DFT results

[B3LYP-D4/C-PCM] the aqueous cleavage of the Ti-O bond of Ti(OH)3-OTi(OH)3 (a cluster model of TiO2) by OH⁻, no further explicit waters, etchant at 1 mol/L, hydrolysis (remark: this method missed its lab check; the metal has fewer neighbors than in many solids, so may react far more easily than its film; the metal may hold too few waters; with so few waters the barrier may be far off; ωB97M-V's barriers on metals are below measured ones; forms with a further bridge, which can be much lower, were left out): Gibbs energy rise at 25 °C (between the two points that set ωB97M-V's barrier) = 35.6 kJ/mol